formula  space group  case  functional  remark  result
IrCo$_{4}$Cu$_{3}$Al$_{8}$  Pmm2, No. 25  Pd at the Cu position ($\mathrm{Pd_{Cu}}$) (next to 8 Al, 5 Cu and 1 Ir), substituted fraction x = 1/6  PBEsol  doubtful  total spin magnetic moment of the cell 0.936 μB
Li2PbGeCl6  R3  neutral Ge-on-Li antisite (site 2 of 2), 40-atom cell, from the pure elements  r2SCAN+rVV10  -  defect formation enthalpy ΔH$_{f}$ 5.31 eV